Calculated properties

A neutral N monovacancy (next to 3 Y and 3 Zr) in Y$_{5}$Zr$_{3}$N$_{8}$ [R-3m, rhombohedral] (32-atom cell, from the pure elements) was studied in LDA (remark: doubtful: it includes the strain energy of another functional's geometry), where its defect formation enthalpy ΔH$_{f}$ equals 4.6 eV.
Within PET-OMat-S (machine-learned potential), a neutral Ca interstitial in Ca$_{2}$MgPd$_{3}$Sb$_{4}$ [P-4m2, tetragonal] (30-atom cell, from the pure elements) is found to have a defect formation enthalpy ΔH$_{f}$ of 0.9 eV.
A neutral Cu-on-Au antisite defect in LaAuCu$_{4}$ [F-43m, cubic] (24-atom cell, from the pure elements) was studied in PBEsol, where its defect formation enthalpy ΔH$_{f}$ equals 1.0 eV.
Within MS2, a neutral Ga monovacancy (site 2 of 2) in InGa$_{2}$AlP$_{4}$ [P1, triclinic] (48-atom cell, from the pure elements) (remark: doubtful: it includes the strain energy of another functional's geometry) is found to have a defect formation enthalpy ΔH$_{f}$ of 4.9 eV.
A neutral Si monovacancy in PtAl$_{4}$Si [P4/mmm, tetragonal] (24-atom cell, from the pure elements) was studied in r2SCAN, where its defect formation enthalpy ΔH$_{f}$ equals 1.0 eV.
A neutral Ga monovacancy (site 2 of 2) in Ga$_{6}$AlAs$_{7}$ [R3, rhombohedral] (42-atom cell, from the pure elements) was studied in PBEsol (remark: doubtful), where its defect formation enthalpy ΔH$_{f}$ equals 3.1 eV.
Within HSE06, a neutral Li interstitial in Sc$_{2}$GeSe$_{4}$ [R3m, rhombohedral] (28-atom cell, from the pure elements) (remark: doubtful: it includes the strain energy of another functional's geometry) is found to have a defect formation enthalpy ΔH$_{f}$ of -1.5 eV.
A neutral La monovacancy in La$_{2}$Ni$_{3}$P$_{4}$ [P-4m2, tetragonal] (36-atom cell, from the pure elements) was studied in LDA (remark: doubtful: it includes the strain energy of another functional's geometry), where its defect formation enthalpy ΔH$_{f}$ equals 5.3 eV.
Within r2SCAN, a neutral Zn monovacancy (next to 5 Cu and 3 Ni) in NiCu$_{2}$Zn$_{3}$ [P-3m1, trigonal] (36-atom cell, from the pure elements) (remark: doubtful) is found to have a defect formation enthalpy ΔH$_{f}$ of 1.6 eV.
A neutral In-on-Sr antisite defect (17-fold site) in Sr$_{3}$Ag$_{2}$In$_{9}$ [C2/m, monoclinic] (28-atom cell, from the pure elements) was studied in PET-OMAD-S (machine-learned potential), where its defect formation enthalpy ΔH$_{f}$ equals 2.0 eV.
A neutral Bi interstitial in HfPd9Bi2 [P4/mmm] (24-atom cell, from the pure elements) was studied in SevenNet-l3i5 (machine-learned potential) (remark: doubtful: the cell, or its vacuum, may be too small for this result), where its defect formation enthalpy ΔH$_{f}$ equals 2.6 eV.
Within LDA, a neutral Te interstitial in AuGa$_{5}$Te$_{8}$ [C2, monoclinic] (56-atom cell, from the pure elements) (remark: doubtful: it includes the strain energy of another functional's geometry) is found to have a defect formation enthalpy ΔH$_{f}$ of 1.2 eV.
A neutral H interstitial in MgCd$_{2}$SeTe$_{2}$ [P3m1, trigonal] (36-atom cell, from the pure elements) was studied in r2SCAN, where its defect formation enthalpy ΔH$_{f}$ equals 1.8 eV.
Within r2SCAN, a neutral Al-on-Ti antisite defect (next to 8 Al, 1 Ta and 3 Ti) in Ti$_{5}$TaAl$_{6}$ [Cmmm, orthorhombic] (36-atom cell, from the pure elements) is found to have a defect formation enthalpy ΔH$_{f}$ of 0.3 eV.
Within r²SCAN-L, a neutral Si monovacancy (site 1 of 3) in La$_{2}$Ir$_{3}$PdSi$_{4}$ [P-4m2, tetragonal] (30-atom cell, from the pure elements) (remark: doubtful: it includes the strain energy of another functional's geometry) is found to have a defect formation enthalpy ΔH$_{f}$ of 2.0 eV.
A neutral Sc-on-Y antisite defect (site 2 of 2) in Y$_{3}$Sc$_{4}$N$_{7}$ [R-3m, rhombohedral] (42-atom cell, from the pure elements) was studied in r2SCAN, where its defect formation enthalpy ΔH$_{f}$ equals -0.4 eV.
A neutral S monovacancy (site 3 of 4) in pseudo-hollandite TlCr$_{5}$S$_{8}$ (28-atom cell, from the pure elements) was studied in r2SCAN (remark: not the ground state), where its defect formation enthalpy ΔH$_{f}$ equals 2.8 eV.
A neutral Al monovacancy (next to 3 As and 1 P) in Ga$_{3}$Al$_{3}$P$_{4}$As$_{2}$ [Cm, monoclinic] (36-atom cell, from the pure elements) was studied in PBEsol, where its defect formation enthalpy ΔH$_{f}$ equals 3.9 eV.
Within PBEsol, a neutral vanadium-on-Ge antisite defect in V$_{2}$Mn$_{4}$GeSi [P4/mmm, tetragonal] (32-atom cell, from the pure elements) is found to have a defect formation enthalpy ΔH$_{f}$ of -0.1 eV.
A neutral Ge monovacancy (site 2 of 2) in ordered Sn$_{0.125}$Ge$_{0.25}$Si$_{0.625}$ [Pmm2, orthorhombic] (32-atom cell, from the pure elements) was studied in LAK (remark: doubtful: it includes the strain energy of another functional's geometry), where its defect formation enthalpy ΔH$_{f}$ equals 3.1 eV.
Within r2SCAN, a neutral Hf monovacancy in Ti$_{2}$Al$_{2}$Hf$_{2}$C$_{5}$ [R-3m, rhombohedral] (33-atom cell, from the pure elements) is found to have a defect formation enthalpy ΔH$_{f}$ of 6.6 eV.
A neutral Te-on-Hf antisite defect (3-fold site) in Hf$_{3}$S$_{4}$Te$_{2}$ [P-3m1, trigonal] (36-atom cell, from the pure elements) was studied in HSE06+D3(BJ) (remark: doubtful: it includes the strain energy of another functional's geometry), where its defect formation enthalpy ΔH$_{f}$ equals 4.5 eV.
Within PBEsol, a neutral Sn-on-Ag antisite defect (site 6 of 7) in AuAg$_{12}$Sn$_{3}$ [Amm2, orthorhombic] (32-atom cell, from the pure elements) is found to have a defect formation enthalpy ΔH$_{f}$ of 0.0 eV.
Within PBEsol, a neutral Ag monovacancy (4-fold site) in Ag$_{3}$As$_{2}$O$_{8}$ [P-1, triclinic] (26-atom cell, from the pure elements) is found to have a defect formation enthalpy ΔH$_{f}$ of 1.7 eV.
Within PBEsol, a neutral I interstitial in HgTl2SnI4 [C2/m] (24-atom cell, from the pure elements) is found to have a defect formation enthalpy ΔH$_{f}$ of 0.0 eV.
A neutral Ga monovacancy (next to 3 P) in Ga$_{4}$NP$_{2}$Sb [P3m1, trigonal] (32-atom cell, from the pure elements) was studied in r²SCAN+SOC (remark: doubtful: it includes the strain energy of another functional's geometry), where its defect formation enthalpy ΔH$_{f}$ equals 1.1 eV.
Within SCAN+rVV10, a neutral Sc-on-Ni antisite defect (site 2 of 4) in Sc$_{3}$Ni$_{8}$Sn [Cm, monoclinic] (36-atom cell, from the pure elements) (remark: doubtful: it includes the strain energy of another functional's geometry) is found to have a defect formation enthalpy ΔH$_{f}$ of 1.1 eV.
Within PET-OMat-S (machine-learned potential), a neutral Co monovacancy in ScFeCo$_{2}$C [P4/mmm, tetragonal] (30-atom cell, from the pure elements) is found to have a defect formation enthalpy ΔH$_{f}$ of 1.0 eV.
Within LDA, a neutral Ga-on-In antisite defect (next to 3 As and 1 Sb) in In$_{2}$Ga$_{3}$AsSb$_{4}$ [Cm, monoclinic] (30-atom cell, from the pure elements) (remark: doubtful: it includes the strain energy of another functional's geometry) is found to have a defect formation enthalpy ΔH$_{f}$ of 0.2 eV.
A neutral Sn monovacancy (site 2 of 3) in Sr$_{2}$Zn$_{5}$Sn$_{3}$ [P4mm, tetragonal] (30-atom cell, from the pure elements) was studied in PBEsol, where its defect formation enthalpy ΔH$_{f}$ equals 1.0 eV.
A neutral Te monovacancy (5-fold site) in Sc$_{2}$Te$_{3}$ (scandium sesquitelluride) [P-1, triclinic] (30-atom cell, Te-rich) was studied in HSE06 (remark: doubtful: it includes the strain energy of another functional's geometry), where its defect formation enthalpy ΔH$_{f}$ equals 4.0 eV.
Within PBEsol, a neutral Ni monovacancy in FePt$_{4}$Ni$_{4}$ [I4/mmm, tetragonal] (27-atom cell, from the pure elements) is found to have a defect formation enthalpy ΔH$_{f}$ of 1.7 eV.